Simulation summary

Within r2SCAN+D3(BJ), Zn4Be2S2Te3Se (space group C2) is found to have a mean electronic relative permittivity of 6.686 and a long-wavelength refractive index (mean over directions) of 2.586.

Within r2SCAN+D3(BJ)-ATM, ZrK2Cl2I4 (space group C2/m) is found to have a mean electronic relative permittivity of 3.787 and a long-wavelength refractive index (mean over directions) of 1.946.

indium oxide fluoride (InOF) (space group P21/c) was studied in r²SCAN, where its mean electronic relative permittivity equals 3.515 and its long-wavelength refractive index (mean over directions) equals 1.875.

Within LDA, LiTCB (LiBC4N4) (space group P-43m) is found to have a mean electronic relative permittivity of 2.192, a long-wavelength refractive index (mean over directions) of 1.481 and a birefringence (extraordinary less ordinary index) of 0.000.

ZnMg3Se4 (space group R-3m) was studied in GGA-PBEsol (remark: doubtful), where its mean electronic relative permittivity equals 7.817 and its long-wavelength refractive index (mean over directions) equals 2.796.

CuAg2C3N3Se3 (space group Cm) was studied in BLYP+U+D3(BJ), where its mean electronic relative permittivity equals 3.900 and its long-wavelength refractive index (mean over directions) equals 1.975.

WIn6O12 (space group R-3) was studied in EV93, where its mean electronic relative permittivity equals 4.862, its long-wavelength refractive index (mean over directions) equals 2.205 and its birefringence (extraordinary less ordinary index) equals -0.066.

Within LDA, Na4H2O2BrCl (space group Pm) is found to have a mean electronic relative permittivity of 2.660 and a long-wavelength refractive index (mean over directions) of 1.631.